Computed values

Compound	Functional	Remark	Thermochemical threshold energy at 0 K [eV]
gas-phase dissociative electron attachment e⁻ + AlPhCl → AlCl + Ph⁻	B2GP-PLYP-D3(BJ)//ωB97X-D3(BJ)	not checked against measurements	0.93